{"compound": "Co5Ge", "space_group": "P-3m1", "system": "10 GPa", "method": "SCAN+rVV10", "DOS near EF (about ±0.2 eV) [states/eV per atom]": 0.748, "electron spin polarization in an energy window around EF [%]": -57.12, "maximum local spin moment [μB]": 1.991}